{"compound": "C₁₅H₁₂ClFN₂O₅", "space_group": "P1̄, no. 2", "method": "r2SCAN+rVV10", "theoretical E_g (direct) [eV]": 2.19}
{"compound": "Ag1 O3 Rb3", "space_group": "P1̄, no. 2", "method": "HSE06", "theoretical E_g (direct) [eV]": 2.85, "bandgap calculated with spin–orbit coupling (SOC) [eV]": 2.85}
{"compound": "C₆H₁₆N₆O₁₀Zn", "space_group": "C2/c, no. 15", "method": "HSE06", "theoretical E_g (direct) [eV]": 5.20, "bandgap calculated with spin–orbit coupling (SOC) [eV]": 5.17}
{"compound": "Cl4 K2 Li1 Rb1", "space_group": "Cmcm, no. 63", "method": "HSE06", "theoretical E_g (direct) [eV]": 6.36, "bandgap calculated with spin–orbit coupling (SOC) [eV]": 6.34}